First-principles data

According to DFT-HSE06, a neutral O vacancy in SnGeSiO6 (P312) (27-atom cell, from the pure elements) (remark: doubtful: it includes the strain energy of another functional's geometry) has a formation energy E$_f$ of 4.91 eV.